AuCu3-type lanthanum tristannide was studied in r2SCAN meta-GGA, where its heat of formation equals -0.56 eV per atom. Experimentally, it has a formation enthalpy of -253.6 kJ/mol, or -0.6571 eV/atom.